DFT results

We ran r2SCAN+rVV10 on LiTl2TiCl6 (10-10) (R-3) (film thickness 6.0 Å) and found that its ionization energy is 4.86 eV. When Pd2NiAu (P4/mmm) is calculated with PBEsol+SOC, the net moment is 0.33 μB/atom. When W2NiIr3Co2 (Pm) is calculated with HSE06 (remark: doubtful: the cells may be in different spin or electronic states, so their differences needn't come from the stated change), the energy of formation is 0.01 eV/atom. When a substitutional lithium impurity at the aluminum site (Li(Al)) in B2 IrAl (1 in every 16 substituted) is calculated with vdW-DF3-opt1, the substitution energy is -0.01 eV.